Cu2SnCl6 (space group No. 148), isolated sheet, number of layers: 2 | vdW-DF-cx | electron affinity 5.48 eV
PuBr3-type neodymium bromide, isolated sheet, number of layers: 2 | r2SCAN+D3(BJ) | electron affinity 6.06 eV
CuC3NH4I, neutral H vacancy (site 4 of 4) in a sheet, 40-atom cell | hybrid DFT (HSE06) | electron affinity 4.01 eV
Ag2HgGeSe4 (space group I-42m), (100) surface, 8.8 Å film | DFT (r2SCAN) | electron affinity 5.17 eV
AuHS (space group Aem2), sheet, 2 layers | optB88-vdW | electron affinity 2.73 eV
In2Al2BAs5(11-20) surface (space group No. 160), film thickness 8.0 Å | HISS | electron affinity 3.83 eV
Cd2HgSSe2(010) surface (space group No. 36), film thickness 3.7 Å | TASK | electron affinity 3.22 eV
Al2GaB3N6(10-10) surface (space group No. 157), film thickness 4.3 Å | DFT (LDA) | electron affinity 3.42 eV
SiGe(010) surface (space group No. 8), 3.9-Å-thick slab passivated with hydrogen | DFT (PBEsol) | electron affinity 3.02 eV
KCrSeTe (space group R3m), (11-20) surface, 7.9 Å film | HISS | electron affinity 3.59 eV
TiCl2 (titanium dichloride) (space group No. 42), isolated sheet, number of layers: 4 | DFT (LDA) | electron affinity 3.60 eV
InSnCrF6 (space group No. 143), isolated sheet, number of layers: 2 | MS1 (remark: doubtful) | electron affinity 6.75 eV